Computed values

* amorphous In-Ga-Zn oxide (In:Ga:Zn = 2:1:2), Zn atom (neighbours O at 1.84, 1.93, 1.97 and 2.12 Å; nearest metal In at 2.85 Å; 3.42 Å from the defect) at interstitial H (charge +1; as a hydroxyl; nearest metals In at 2.5 Å, In at 2.7 Å, In at 2.8 Å, Zn at 2.8 Å and In at 2.9 Å): r2SCAN ΔSCF (remark: not checked against measurements; a learned potential made the glass; includes a lasting rearrangement of the glass; without the cell's charged background, about 0.2 eV higher per unit of positive charge) Zn 2p core-level binding energy shift relative to the Zn average in the defect-free film -0.41 eV
* gas-phase ion-pair formation e⁻ + nHexNH2 → CH3CH2CH2CH2CH2CH2⁺ (rearranged) + NH2⁻ + e⁻, parent molecule: hexylamine: PBE0-D3(BJ)//ωB97X-D3(BJ) (remark: not checked against measurements) thermochemical threshold E_th(0 K) 9.79 eV
* bare Rh(111) slab, N atom (bonded to 2 C and Ta, and to Rh of the surface; one of 3 alike) of intact adsorbed Ta(NMe2)5, adsorbed at an areal density of 1.01/nm²: RPBE ΔSCF on r2SCAN+rVV10 geometries (remark: its lab check passed, but had no case like this; at best metastable, as a reacted form is lower) E_B(N 1s) (E_F = 0, calibrated to one experimental line) 398.39 eV
* Pb-doped anatase TiO₂ with 1 Pb substituting for Ti and 1 oxygen vacancy per 16 formula units, lowest-energy config. found, stress = 0, SG Pm, ideal anatase axes a ≤ b: r2SCAN+rVV10 (remark: not checked against measurements; includes local shifts around the defects) average polar shift of Ti in the a direction 0.024 angstrom, polar displacement parallel to b averaged over titanium sites 0.000 angstrom, polar displacement parallel to c averaged over titanium sites 0.028 angstrom
* reaction MoH2(EtCp)2* + H* → MoH2(EtCp)* + EtCpH* on Mo(110), EtCpH: 1-ethylcyclopentadiene: optB88-vdW//rev-vdW-DF2 (remark: the same calculation in rev-vdW-DF2 missed its lab check; a much lower path may exist; only an estimate, as no saddle converged) transition-state energy relative to the separately adsorbed reactants 2.34 eV
* β-Ga2O3 [C2/m], Pt on Ga's site, on the Ga site with 6 O neighbours at a mean 2.00 Å, net spin 0 μB at charge +1 and 1 μB at charge 0: r2SCAN + one-dimensional multiphonon theory with HSE06 coupling (remark: from an extrapolated curve; other routes probably dominate; such values missed their lab check badly, and real capture can be far faster) direct nonradiative multiphonon electron capture cross section at T = 300 K, initial charge state +1 8.9e-20 cm²
* amorphous SiO₂ with 4.1 Si-CH₃ groups/nm², surface O atom (bonded to 2 Si; 2.9 Å below the adsorbate-free surface's top heavy atom) beside reacted acetylacetone (enol) (turned into C6H11O2 (with CH3 from the slab, on Si)), adsorbed at an areal density of 0.69/nm²: r2SCAN on r2SCAN+rVV10 geometries (remark: one small patch, and a learned potential made the glass; other products may be lower) net Bader charge of the oxygen atom in the ground state -1.63 e, Bader charge of O with the core hole (hole charge included) -0.90 e
* CaZrO₃ crystallized in a perovskite lattice, biaxially strained (111) film, ε = +2%, space group P21/c: r2SCAN+rVV10 (remark: not checked against measurements) O-projected weight of the valence band edge 0.96, relative contribution of Zr orbitals to the CB edge 0.86, relative contribution of O orbitals to the CB edge 0.08, relative contribution of Ca orbitals to the CB edge 0.06
* the gas-phase dissociative ionization e⁻ + ZrCp(NMe2) → ZrCp⁺ + NMe2 + 2 e⁻: B2GP-PLYP-D3(BJ)//ωB97X-D3(BJ) (remark: not checked against measurements) thermochemical threshold E_th(0 K) 9.34 eV
* gas-phase reaction MoCpMe(CO)3 + SiH4 → MoCpH(CO)3 + SiH3Me: r2SCAN-D4//PBE0-D3(BJ) (remark: not checked against measurements; oxidative addition wasn't searched) Δ‡H (one step, 298 K, from separated reactants) 181.4 kJ/mol
* reaction ring-C6* → chain-C6* on Al/Co-terminated CoAl(110), chain-C6: a chain of bare carbon atoms, ring-C6: a ring of bare carbon atoms: harmonic transition-state theory on optB88-vdW//rev-vdW-DF2 (remark: the same calculation in rev-vdW-DF2 missed its lab check on barriers) log10 of the forward rate constant in s⁻¹ at 200 °C 7.1, log10 of the forward rate constant in s⁻¹ at 300 °C 8.2, log10 of the forward rate constant in s⁻¹ at 400 °C 9.0, log10 of the reverse rate coefficient in s⁻¹ at 300 °C -10.0
* CH₂CHCH₂* dissociation to CH₂CHCH* and H* on the Co/Si-terminated CoSi(100) surface with 13.7 preadsorbed Si atoms per nm², A = 1.17 nm²: rev-vdW-DF2 (remark: this method missed its lab check on clean surfaces' barriers; the surface itself rearranges; the barrier may be far too high, as the path may not begin at the reactant's lowest pose) activation barrier for the back reaction starting from separately adsorbed products 1.76 eV
* TiSi₂ [Cmcm, no. 63], Fᵢ diffusion, fastest direction: [001], at 1 bar HF and 1 bar H₂, dilute limit, compound formation neglected: PBEsol + harmonic transition-state theory on rescaled r2SCAN geometries and vibrations (remark: not checked against measurements) log₁₀ of the permeability Φ (atoms m⁻¹ s⁻¹) at 100 °C -33.0, log₁₀ of the permeability Φ (atoms m⁻¹ s⁻¹) at 400 °C -10.5, log₁₀ of the permeability Φ (atoms m⁻¹ s⁻¹) at 800 °C 0.1
* a-Al₂O₃ with a surface OH coverage of 7.2 per nm², reaction [C6H6N]* + MoCl5 → Cl* + [C6H6N]MoCl4 at a full inhibitor layer of aniline (bound by aniline + OH* → C6H6N* + H2O; 4.5 per nm²), less one molecule per cell,, 10 Pa gas pressure, 1.11 nm² cell: transition-state theory on optB88-vdW//r2SCAN+rVV10 (remark: not checked against measurements; from a constrained structure, not a true saddle; one patch of a glass that a learned potential made; the slab has a lower form; with estimated vibrations) log10(net TOF / s⁻¹) at 250 °C, without competing reactions 1.0, log10(net TOF / s⁻¹) at 400 °C, without competing reactions 0.2, log10(net TOF / s⁻¹) at 550 °C, without competing reactions -0.2
* LuNiBC [P4/nmm, no. 129], r2SCAN-relaxed structure: PBEsol + Boltzmann transport with a constant mean free path (remark: the same calculation in r2SCAN missed its lab check; a component's sign depends on the scattering that is assumed) low-field ordinary Hall constant at 295 K for a field applied along the a direction (positive if hole-like) -6.01 ×10⁻¹⁰ m³/C, R_H (ordinary, B → 0, B ∥ c, T = 295 K, negative if electron-like) 2.04 ×10⁻¹⁰ m³/C, direction-averaged initial slope dρ_H/dB of the ordinary Hall resistivity at 295 K (negative if electron-like) -3.33 ×10⁻¹⁰ m³/C
* gaseous SnCl(NH2)2, name: diamidochlorotin: ωB97M-V//ωB97X-D3(BJ) contribution of tin 5p atomic orbitals to the molecular orbital holding the excess electron in the relaxed anion 35 %, contribution of tin 5s atomic orbitals to the molecular orbital holding the excess electron in the relaxed anion 29 %, contribution of nitrogen 2p atomic orbitals to the molecular orbital holding the excess electron in the relaxed anion 18 %, contribution of chlorine 3p atomic orbitals to the molecular orbital holding the excess electron in the relaxed anion 10 %, r_rms of the extra electron's orbital in the relaxed anion 2.0 angstrom